Computed values

Cu1 Sb1 Sn1 (F-43m) by HSE06 → theoretical E_gap with SO coupling 0.00 eV
ordered Sr0.75Ca0.25ClF (P4mm) by r2SCAN with spin–orbit coupling → spin-orbit-induced spin splitting in the valence band 0.00 meV, energy separation of the spin-split conduction bands 0.00 meV